Computed values

## HfTiZr2O8 [P-42m]
DFT-PBE results
crystal density: 6.744 g cm⁻³
average nearest-neighbor distance: 2.006 angstrom
unit-cell edge length a: 5.086 angstrom
c lattice constant: 5.111 angstrom
average distance from Hf to its 4 nearest neighbors: 2.131 angstrom
average distance from Ti to its 4 nearest neighbors: 1.871 angstrom

## InAlSbP [Cm]
DFT (LDA) results
crystal density: 4.631 g cm⁻³
average nearest-neighbor distance: 2.476 angstrom
unit-cell edge length a: 7.296 angstrom
b: 12.67 angstrom
c lattice constant: 7.257 angstrom
∠(a, c) of the conventional cell: 109.2 °